With HSE12, we obtain for Ti4Zr2CoRh5 in I4/mmm a calculated band gap of 0.00 eV.

With MACE-MPA-0 (machine-learned potential), we obtain for LaNpAu4Ge4 in Cmmm (remark: doubtful: the cell and its end members may not have kept one structure) an energy of mixing ΔE_mix (reference states: NpAu2Ge2 and LaAu2Ge2, both in space group I4/mmm) of 7.260 meV per atom.

Calculations on the LaZr2Ga2 (100) surface in I4/mmm (4.3-Å-thick slab) with HSE06 yield a workfunction of 3.21 eV.

With r2SCAN, we obtain for Sb substituting for As (site 3 of 4) in InGa5N2As4 in Pm (1 in 8) a lattice parameter a of 6.644 Å, a cell parameter along the b axis of 3.796 Å, a lattice parameter c of 9.374 Å, a mean dopant-site bond length (CN = 4) of 2.578 Å and a change in average atomic volume of 2.252 %.

With HSE06, we obtain for the (100) surface of Fe4Co3Pd in I4/mmm (5.8 Å film) an electronic density of states near the Fermi level (within about 0.2 eV) of 0.226 states/eV per atom, a spin polarisation in the vicinity of the Fermi level of 50.32 % and a maximum local spin moment of 3.417 Bohr magnetons.

With HSE12s, we obtain for the (110) surface of CrZn4 in I4/m (12.6 Å film) (remark: doubtful: it includes the strain energy of another functional's geometry) a surface energy per unit area of 0.93 J m⁻².

With MS-PBEl, we obtain for a Ge-on-Mo substitution in WC-type molybdenum monocarbide (substitution level 1/18) (remark: doubtful: it includes the strain energy of another functional's geometry) a substitution energy of 4.87 eV.

Calculations on the CeRh2B2C (100) surface in I4/mmm (7.6-Å-thick slab) with r2SCAN yield a surface energy per unit area of 2.15 J m⁻².